| Crystal | Space group | Case | Theory | Remark | Result |
|---|---|---|---|---|---|
| TiTa2NbC4 | C2/m, no. 12 | +1% uniaxial strain along [100] | PET-MAD-S 1.6 (machine-learned potential) | - | ΔE vs. the undeformed cell 1.107 meV/atom; tension-positive uniaxial stress 3.270 GPa |
| Au3In4Sn2 | P-3m1, no. 164 | - | SCAN | - | heat of formation -0.32 eV atom⁻¹ |
| Hg2Zn4Se3Te3 | P3m1 | +4.5% shear strain between [11-20] and [0001] | Stillinger-Weber (force field) | without LO-TO splitting | maximum zone-center phonon frequency (no LO-TO splitting) 313 cm^-1 |
| half-Heusler MnPtSb | - | - | SevenNet-l3i5 (machine-learned potential) | - | min. optical phonon freq. at Γ (imag. as negative) 114.5 cm^-1 |
| titanium orthosilicate | Cmmm, no. 65 | +1.5% uniaxial strain along [001] | SevenNet-l3i5 (machine-learned potential) | - | ΔE vs. the undeformed cell 2.420 meV/atom; tension-positive uniaxial stress 5.495 GPa |
| sodium orthoantimonate | P-43n, no. 218 | +2% biaxial strain in the (111) plane | HSE06@PBE | - | calculated bandgap 4.04 eV |
| MnTi2C2 | P4/mbm, no. 127 | - | DFT (PBE) | - | highest spin moment of any atom 0.260 μ_B |
| FeCoPd2 | F-43m, no. 216 | on the lattice of FeCoNi2 | DFT (r2SCAN) | - | density of states within about 0.2 eV of the Fermi energy 0.665 states/eV per atom; mean carrier speed at the Fermi energy 3.749 10⁵ m/s; spin polarization near the Fermi level -61.25 %; highest spin moment of any atom 2.985 μ_B |